DFT results

At the DFT-PBEsol level, randomly placed interstitial C atoms in CoSi (P213) (12.0 per 100 lattice sites, begun with parallel moments) (remark: the interstitials may not be on their most stable site; the lattice partly rebuilt itself on relaxing; a cell changed shape, which a film might not allow; not fully relaxed) shows a mean size of an atom's magnetic moment of 0.00 μB and a largest size of an atom's magnetic moment of 0.21 μB.